Calculated properties

| Compound | Symmetry | Method | Volume [Å³ per atom] |
|---|---|---|---|
| CMg₈O₉Ti₂ | R3̄m, rhombohedral | r2SCAN | 9 |